| crystal | case | method | remark | net Al atom uptake per ALD cycle at 300 °C [atoms/nm²] | net Ni atom uptake per ALD cycle at 300 °C [atoms/nm²] |
|---|---|---|---|---|---|
| thermal atomic layer deposition of NiAl from NiCl2 followed by Al(CH3)3 on the Al-terminated NiAl(100) surface | doses: 10 Pa for 2 s then 100 Pa for 10 s, with 5 s purges | a mean-field microkinetic model on r2SCAN+rVV10//rev-vdW-DF2 (worse than guessing on published processes) | this model missed its lab check; growth may be false or begin too cold, as the functionals may put it too far downhill; growth from the precursor alone may be false; saturation is unsure, as dense layers rebuild the surface; self-limited growth, off the film's composition, with solid C favoured; the amount may depend on the film's assumed reach | 11 | 7.5 |